LuNb6Cl18 (R-3), (10-14) surface, ending in Cl over Cl, Cl, Cl, Nb and Cl, from the bulk band edges by r2SCAN+rVV10 -> ionization potential 5.81 eV